Computed values

Y4BiTe3 [Pm-3m] by a calculation of the electrons' pair interaction (RPA screening on LDA's bands) -> screened Coulomb repulsion μ 0.24
MgZn2-type TmRu2 by a calculation of the electrons' pair interaction (RPA screening on LDA's bands) -> screened Coulomb repulsion μ 0.37
Sc3AsTe2 [R-3m] by a calculation of the electrons' pair interaction (RPA screening on LDA's bands) -> screened Coulomb repulsion μ 0.37